| Compound | Space group | Theory | Remark | Directionally averaged hole effective mass (harmonic mean) [mₑ] |
|---|---|---|---|---|
| C8H18As2O4 | C2/m, monoclinic | LDA | doubtful | 3.656 |